crystal & case & functional & remark & Bader atomic charge of the reacting magnesium atom in the transition-state structure [e] & Bader atomic charge of the reacting oxygen atom in the transition-state structure [e] & Bader atomic charge of the reacting niobium atom in the transition-state structure [e] & Bader atomic charge of the reacting chlorine atom in the transition-state structure [e] \\
\hline
pristine MgO(100) surface & ligand transfer O* + NbCl5 → O-NbCl4* + Cl*, which hands Cl to a top Mg atom (originally bonded to 5 O), simulation cell with a 1.41 nm² cross-section parallel to the surface & r2SCAN+rVV10 & the saddle may be that of another motion & 1.75 & -1.28 & 2.49 & -0.87 \\